* vertical MoTe2/BiTeCl heterostructure of monolayers: HSE06 with r²SCAN's spin-orbit shift (remark: unreliable, as it has next to no gap) calculated lower sheet's gap 1.54 eV, calculated upper sheet's gap 1.37 eV
* vertical MoSSe/HfSe2 heterostructure of monolayers: HSE06 with r²SCAN's spin-orbit shift calculated lower sheet's gap 1.13 eV, calculated upper sheet's gap 1.94 eV
* vertical LaOI/GeI2 heterostructure of monolayers: HSE06 with r²SCAN's spin-orbit shift calculated lower sheet's gap 2.66 eV, calculated upper sheet's gap 4.50 eV
* CH on CdI2: HSE06 with r²SCAN's spin-orbit shift calculated lower sheet's gap 3.12 eV, calculated upper sheet's gap 4.32 eV